DFT results

* LaCu2GaGe (100) surface (No. 129), 4.2 Å film: r2SCAN+SOC work function 3.89 eV
* W2Mo13 (No. 2), neutral Mo vacancy (site 5 of 7), 30-atom cell, Mo-rich: HSE06 (remark: doubtful: it includes the strain energy of another functional's geometry) formation energy 3.90 eV
* InGaAs2 (P-4m2), (100) surface, 18.7 Å film: r2SCAN surface energy σ 0.61 J/m²
* Rh3Al4 (0001) surface (No. 166), 13.4 Å film: HSE12+SOC theoretical energy gap 0.00 eV
* Au2Ag2SnBi (100) surface (No. 107), 6.2 Å film: r2SCAN+SOC (remark: doubtful) D(E) averaged from about 0.2 eV below to about 0.2 eV above E_F 0.301 states/eV per atom
* IrPd2Sn4 (No. 166): HSE12 D(E) averaged from about 0.2 eV below to about 0.2 eV above E_F 0.267 states/eV per atom
* Sc4CuC2Sb (No. 187), As atom occupying a Sb lattice site, 1 in 4: r2SCAN+SOC (remark: doubtful: it includes the strain energy of another functional's geometry) substitution energy E_sub -0.29 eV
* Y6GaSn2 (10-10) surface (No. 189), 7.1 Å film: HSE06 (remark: doubtful: it includes the strain energy of another functional's geometry) surface energy σ 1.07 J/m²
* Ti2Co3NiAl10 (No. 38): HSE12s cell volume per atom 13.4 Å^3/atom
* W3MoC4 (Imm2): r2SCAN D(E) averaged from about 0.2 eV below to about 0.2 eV above E_F 0.150 states/eV per atom
* YRh2Sn (No. 139): optB88-vdW D(E) averaged from about 0.4 eV below to about 0.4 eV above E_F 0.496 states/eV per atom
* BeLa3CrS7 (No. 173): PBEsol+DMFT (remark: not the ground state) maximum PM-phase persistent d-shell moment 3.044 μB, largest instantaneous d-shell magnetic moment 3.269 μB
* TaV5Si2 (No. 115): PET-OMat-S (machine-learned potential) G_Hill 81.62 GPa, VRH Young's modulus 212.0 GPa, Γ-point frequency of the computational cell's topmost phonon branch 349.0 cm-1, ΔE_mix vs. Pm-3n V3Si and Pm-3n Ta3Si 36.34 meV per atom, VRH Poisson's ratio 0.299, longitudinal wave speed c_L in a polycrystal 6.176 km/s
* RhGaSe3, Zn atom occupying a Ga lattice site in a sheet, 1 in 4: LDA (remark: doubtful: it includes the strain energy of another functional's geometry) substitution energy E_sub 0.77 eV
* L21 FeCo2Ge, Al atom occupying a Ge lattice site, 1 in 8: N12 D(E) averaged from about 0.4 eV below to about 0.4 eV above E_F 1.220 states/eV per atom, DOS spin polarization near E_F -67.72 %, total spin magnetic moment of the cell 40.87 μB, largest single-site spin moment (m_max) 2.643 μB
* Ta5VCo10 (No. 71): PBEsol density 12.89 g/cm3, mean NN distance 2.453 Å, lattice constant a 6.727 Å, unit-cell parameter b 7.687 Å, length of lattice vector c 7.697 Å, average distance from V to its 12 nearest neighbors 2.601 Å
* Ca5Mg (No. 123), neutral O interstitial, 24-atom cell, Ca-rich: SevenNet-0 (machine-learned potential) formation energy -5.44 eV
* V2CoGa (No. 123), Ru atom occupying a Co lattice site, 1 in 8: PET-OMat-S (machine-learned potential) substitution energy E_sub -0.07 eV
* YLuBi2O8 (No. 5): PBEsol G_Hill 58.21 GPa, VRH Young's modulus 153.3 GPa, VRH Poisson's ratio 0.317, longitudinal wave speed c_L in a polycrystal 4.988 km/s, shear sound speed (polycrystalline) 2.582 km/s, θ_D from elastic constants 367.5 K
* Mg5Y (101) surface (No. 123), 10.0 Å film: r2SCAN+D3(BJ) D(E) averaged from about 0.2 eV below to about 0.2 eV above E_F 0.715 states/eV per atom
* Zr4S7Se (No. 8), sheet, 2 layers: rVV10 VBM depth below vacuum 6.41 eV
* BaAg2SnS3Se (No. 1): PBEsol theoretical E_gap (HOMO-LUMO) 0.180 eV
* AgCuHgGeTe4 (No. 82), Na atom occupying a Hg lattice site, 1 in 5: MACE-MPA-0 (machine-learned potential) substitution energy E_sub -1.01 eV
* Zr4Ti3N7 (No. 2), Fe atom occupying a Ti lattice site (site 2 of 2), 1 in 6: HISS largest single-site spin moment (m_max) 3.514 μB
* Hf2NiAl3 (No. 166): r2SCAN lattice constant a 5.208 Å, length of lattice vector c 12.29 Å
* V3SnO8 (P2), Bi substituting for V (site 2 of 3), 1 in 6: r2SCAN+D3(BJ) D(E) averaged from about 0.4 eV below to about 0.4 eV above E_F 0.170 states/eV per atom, DOS spin polarization near E_F 88.75 %, total spin magnetic moment of the cell 4 μB, largest single-site spin moment (m_max) 1.438 μB
* MgScSe2 (No. 160), S atom occupying a Se lattice site (site 1 of 2), 1 in 14: PBEsol substitution energy E_sub -0.41 eV
* GeSb2Se4 (No. 160), sheet, 1 layer: r2SCAN+rVV10 enthalpy of formation -0.19 eV per atom
* SrTeO4 (No. 15): N12 total (electronic + ionic) dielectric constant 11.2
* RuS (No. 129): rVV10 theoretical energy gap 0.00 eV
* Sr2Pt2SbAs3 (No. 38): PET-OMat-S (machine-learned potential) Γ-point frequency of the computational cell's topmost phonon branch 197.9 cm-1
* Sc2Ru3Ni (No. 166), Hf atom occupying a Sc lattice site, 1 in 8: vdW-DF-cx (remark: doubtful: it includes the strain energy of another functional's geometry) substitution energy E_sub 0.09 eV